Calculated properties

Calculations on monoclinic celsian Al₂BaSi₂O₈ with DFT-r2SCAN yield a 44 component of the elastic stiffness tensor in Voigt notation of 37.4 GPa, a 55 component of the elastic stiffness tensor in Voigt notation of 44.9 GPa, a 66 component of the elastic stiffness tensor in Voigt notation of 25.8 GPa, a 15 component of the elastic stiffness tensor in Voigt notation of 18.2 GPa, a 25 component of the elastic stiffness tensor in Voigt notation of -15.5 GPa and a 35 component of the elastic stiffness tensor in Voigt notation of 2.6 GPa.